Simulation summary

| Crystal | Symmetry | Theory | ion-clamped dielectric constant (r²SCAN) |
|---|---|---|---|
| Zn₂BaP₂ | #164 | r²SCAN | 10.52 |